Task: estimate the harmonic transition-state theory on optB88-vdW//rev-vdW-DF2 result for the reaction Ir(CH2CHCHCH2)(Cp)* + O* → Ir(CH2CHCHCH2)* + cyclo[CH(O)CHCHCHCH]* on Ir(100) (remark: the same calculation in rev-vdW-DF2 missed its lab check on barriers; the path may rise further; only an estimate, as no saddle converged).
Answer: log10 k_fwd (s⁻¹ per site, unit coverages) at 200 °C 9.0, log10 k_fwd (s⁻¹ per site, unit coverages) at 300 °C 9.5, log10 k_fwd (s⁻¹ per site, unit coverages) at 400 °C 9.9 and log10 of the site-normalized backward rate constant in s⁻¹ at unit coverages, 300 °C -19.5

Task: estimate the harmonic transition-state theory on RPBE//rev-vdW-DF2 result for SiH3Cl(ads) → SiH2Cl(ads) + H(ads) on acac-precovered (1.9 nm⁻²) Ni/Si-terminated NiSi(111) (1.54 nm² cell, acac: acetylacetonate) (remark: getting through the layer probably has a higher barrier; the reactant is unbound in this method, so this means little).
Answer: base-10 logarithm of the forward reaction rate constant in s⁻¹ at 200 °C 9.8, base-10 logarithm of the forward reaction rate constant in s⁻¹ at 300 °C 10.2 and base-10 logarithm of the forward reaction rate constant in s⁻¹ at 400 °C 10.5

Task: estimate the harmonic transition-state theory on r²SCAN+rVV10//rev-vdW-DF2 result for the reaction SiH2Cl2* → SiH2Cl* + Cl* on Si-terminated Mo3Si(110) precovered with 3.7 PF3 per nm² (1.35 nm² cell) (remark: the same calculation in rev-vdW-DF2 missed its lab check on clean surfaces' barriers; the layer rearranges into a higher form than its reference, and a lower one may exist; an adsorbed state may be short-lived).
Answer: base-10 logarithm of the forward reaction rate constant in s⁻¹ at 200 °C 7.8, base-10 logarithm of the forward reaction rate constant in s⁻¹ at 300 °C 8.7 and base-10 logarithm of the forward reaction rate constant in s⁻¹ at 400 °C 9.3

Task: estimate the harmonic transition-state theory on RPBE//rev-vdW-DF2 result for the reaction Ti(CH3)2Cp2* → Ti(cyclo[CCHCHCHCH])(CH3)2(Cp)* + H* on Si-terminated C54-TiSi2(111) precovered with 2.8 (Cp) per nm² (1.82 nm² cell) (remark: the surface itself rearranges; may be too fast, as any rise to the separated fragments isn't counted; the reactant is unbound in this method, so this means little).
Answer: base-10 logarithm of the forward reaction rate constant in s⁻¹ at 200 °C -16.6, base-10 logarithm of the forward reaction rate constant in s⁻¹ at 300 °C -11.9 and base-10 logarithm of the forward reaction rate constant in s⁻¹ at 400 °C -8.6